Calculated properties

We ran PBE+D2 on a sheet of tetragonal FeTe (P4/nmm) (2 layers) and found that its magnetization M is 1.10 μ_B/atom.